According to DD-RSH-CAM, a Ga-for-Sb substitution in BiSbTe3 [P2/m, no. 10] (chemically ordered alloy) has a r_min(Ga–Te), charge state q = 0 of 2.69 Å, an off-center distance of the Ga dopant, charge state 0 of 0.64 Å, a r_min(Ga–Te), charge state q = -2 of 3.03 Å and an off-center distance of the Ga dopant, charge state -2 of 0.02 Å.